PBEsol predicts that gadolinium- and titanium-doped Pca2_1 ZrO2 with the two dopants on 6.25% and 3.12% of the cation sites respectively and 1.56% of the O sites vacant for charge compensation (relaxed lattice parameters and positions (zero stress), one Zr29Gd2TiO63 SQS, no configurational averaging) (remark: not checked against measurements; 4f levels left out) has a theoretical band gap (counting any defect levels) of 2.76 eV.
HSE06 on r2SCAN+rVV10 geometries predicts that the 180° domain wall on (100) in tetragonal BaTiO3 (with a and b clamped to SrTiO3) (remark: not checked against measurements) has a theoretical band gap (of a single domain, on the supercell's k-mesh) of 3.41 eV, a theoretical band gap (with the walls, on the supercell's k-mesh) of 3.40 eV, a valence band edge relative to a single domain's of 0.00 eV and a conduction band edge relative to a single domain's of -0.01 eV.
r2SCAN+rVV10 gives the 180° polarization domain wall on (11-20) in wurtzite-structure LiI (armchair 180° wall, a-lattice strained biaxially by -3%, ⊥ Ps) (remark: not checked against measurements; small changes of the gap are unreliable) a theoretical band gap (of a single domain, on the supercell's k-mesh) of 5.00 eV, a theoretical band gap (with the walls, on the supercell's k-mesh) of 5.00 eV, a valence band edge relative to a single domain's of 0.01 eV and a conduction band edge relative to a single domain's of 0.02 eV.
HSE06 on r2SCAN+rVV10 geometries gives polar o-ZrO2 with 6.25% of the cations replaced by Y and 1.56% of the O sites left vacant as compensation (0% biaxial strain relative to the polar phase's (001) plane, lowest-energy orientation for this phase, one Zr30Y2O63 SQS cell) (remark: not checked against measurements) a theoretical band gap (counting any defect levels) of 4.84 eV.
r2SCAN+rVV10 gives monoclinic (P21/c) Hf0.5Zr0.5O2 with Y on 6.25% of the cation sites and compensating vacancies on 1.56% of the O sites (clamped to the polar phase's (001) plane at -1% biaxial strain, in its own lowest orientation, one quasi-random Hf15Zr15Y2O63 cell) (remark: not checked against measurements) a theoretical band gap (counting any defect levels) of 4.17 eV.
PBEsol predicts that titanium-doped tetragonal-phase Hf0.5Zr0.5O2 (P42/nmc), doping level 6.25% of cation sites (-3% biaxial strain relative to the polar phase's (001) plane, lowest-energy orientation for this phase, one Hf15Zr15Ti2O64 SQS cell) (remark: not checked against measurements) has a theoretical band gap (counting any defect levels) of 3.46 eV.
HSE06 on r2SCAN+rVV10 geometries gives hafnium-alloyed rutile TiO2 containing 1 Hf in place of Ti per 8 formula units ((101) film coherently strained to RuO2, space group P-1) (remark: not checked against measurements; for one orientation of the dopants) a theoretical band gap of 3.54 eV.
r2SCAN predicts that polar orthorhombic (Pca21) ZrO2 with Gd on 3.12% of the cation sites and Ta on 3.12% of the cation sites (stress-free, one quasi-random Zr30GdTaO64 cell) (remark: not checked against measurements; 4f levels left out) has a theoretical band gap (counting any defect levels) of 4.15 eV.
PBEsol predicts that wurtzite AlN doped with In (8.33% of all cation sites), with the dopants restricted to alternating c-planes (no external stress, supercell composition Al44In4N48) (remark: the same calculation in HSE06 missed its lab check) has a theoretical band gap (counting any defect levels) of 3.32 eV.
HSE06 on r2SCAN+rVV10 geometries predicts that Sr-substituted, oxygen-deficient TiO2 (α-PbO2 type, 1 Ti replaced and 1 O removed per 16 f.u.) (relaxed to zero stress, lowest-energy configuration sampled, SG P1) (remark: not checked against measurements; the α-PbO2-type cell is partly reconstructed; the α-PbO2-type cell's phonons weren't tested) has a theoretical band gap of 4.31 eV.
HSE06 on r2SCAN+rVV10 geometries gives Sc-doped wurtzite AlN with Sc on 50% of cation sites ((0001) film, +2% biaxial strain, Al24Sc24N48 SQS cell, homogeneous polarization switching via the h-BN-like structure) a theoretical band gap (at the transition state) of 2.12 eV.
HSE06 on r2SCAN+rVV10 geometries gives Ga-doped m-Hf0.5Zr0.5O2 (P21/c), 6.25 cat% Ga, with 1.56% compensating O vacancies (+3% biaxial strain relative to the polar phase's (001) plane, lowest-energy orientation for this phase, one Hf15Zr15Ga2O63 SQS cell) (remark: not checked against measurements) a theoretical band gap (counting any defect levels) of 5.40 eV.
r2SCAN+rVV10 predicts that wurtzite AlN with Be on 12.5% of the cation sites and Sn on 12.5% of the cation sites (stress-free, one quasi-random Al36Be6Sn6N48 cell) (remark: the same calculation in HSE06 missed its lab check) has a theoretical band gap (counting any defect levels) of 2.55 eV.
r2SCAN+rVV10 predicts that the 180-degree domain wall lying in (010) in ferroelectric Pca21 HfO2 (same tetragonal pattern in both domains, half-unit-cell polar-layer offset, -1.5% strain along a and 0% along b, both perpendicular to the polarization) (remark: not checked against measurements) has a theoretical band gap (of a single domain, on the supercell's k-mesh) of 4.98 eV, a theoretical band gap (with the walls, on the supercell's k-mesh) of 4.92 eV, a valence band edge relative to a single domain's of 0.06 eV and a conduction band edge relative to a single domain's of 0.00 eV.
HSE06 gives tetragonal (P42/nmc) ZrO2 with Sm on 18.8% of the cation sites and compensating vacancies on 4.69% of the O sites (stress-free, one quasi-random Zr26Sm6O61 cell) (remark: not checked against measurements; the tetragonal cell is distorted, and is tetragonal only on average; nearer to cubic than to tetragonal; 4f levels left out) a theoretical band gap (counting any defect levels) of 5.37 eV.
HSE06 on r2SCAN+rVV10 geometries predicts that m-phase ZrO2 (P21/c), uncompensated V_O site fraction 3.12% (Zr32O62 cell, energetically most favorable orientation of this phase when held to the polar phase's (001) plane at +2% equibiaxial strain) (remark: not checked against measurements) has a theoretical band gap (counting any defect levels) of 1.58 eV.